harmonic transition-state theory on rev-vdW-DF2 run on the reaction CCHCH(O)CHCC* → CCHCH(O)CCC* + H* on Ru(10-11) (remark: this method missed its lab check on barriers) finished: log₁₀ of the forward rate constant kf (s⁻¹) at 200 °C = -0.6, log₁₀ of the forward rate constant kf (s⁻¹) at 300 °C = 1.9, log₁₀ of the forward rate constant kf (s⁻¹) at 400 °C = 3.8, log10 of the reverse rate coefficient in s⁻¹ per surface site at 300 °C, for unit coverages of the reacting species = 3.0
harmonic transition-state theory on RPBE//rev-vdW-DF2 run on bimolecular surface reaction of MoF5 and BH2 adsorbates to MoF4 and BH2F adsorbates on the (110) face of molybdenum (remark: the saddle is only one stage's, and another may be higher; DFT didn't follow the whole path) finished: log10 of the forward rate constant in site⁻¹ s⁻¹ at 200 °C and unit coverages = 3.6, log10 of the forward rate constant in site⁻¹ s⁻¹ at 300 °C and unit coverages = 5.2, log10 of the forward rate constant in site⁻¹ s⁻¹ at 400 °C and unit coverages = 6.3, log10 of the reverse rate coefficient in s⁻¹ per surface site at 300 °C, for unit coverages of the reacting species = 3.6